OH-terminated α-cristobalite SiO2(101) with 4.9 OH nm⁻² as single silanols, reaction O-AlEt2* + H2O2 → O-AlEt(OOH)* + C2H6 (co-reactant's ligand exchange; following O-H* + AlEt3 → O-AlEt2* + C2H6; the grafted Al is bonded to one O and one OH of the surface), periodic cell with a 1.63 nm² cross section | transition-state theory on HSE06-D3(BJ)//r²SCAN+rVV10 with a ωB97M-V cluster correction (remark: r2SCAN+rVV10 missed its lab check on barriers) | log10 of the rate constant of crossing the barrier in s⁻¹ (from the adsorbed state, 300 °C) 5.2 | log10 of the rate constant of crossing the barrier in s⁻¹ (from the adsorbed state, 400 °C) 6.3
β-Si3N4(0001) with 6.0 NH2 and 6.0 NH per nm², etch step (*N)2(*NH)Ge(NH2) + HCl(g) → (*N)2(*NH)GeCl + NH3(g) (HCl replacing NH2; Ge in place of the reacting Si atom), 1.50 nm² cell | transition-state theory on HSE06-D3(BJ)//r²SCAN+rVV10 with a CCSD(T) cluster correction (remark: r2SCAN+rVV10 missed its lab check on barriers; a higher saddle may lie on the way; a proton is already shared or passed in the adsorbed state; the saddle covers only a later part of the step) | log10 of the rate constant of crossing the barrier in s⁻¹ (from the adsorbed state, 25 °C) -11.3 | log10 of the rate constant of crossing the barrier in s⁻¹ (from the adsorbed state, 250 °C) -0.9 | log10 of the rate constant of crossing the barrier in s⁻¹ (from the adsorbed state, 600 °C) 4.7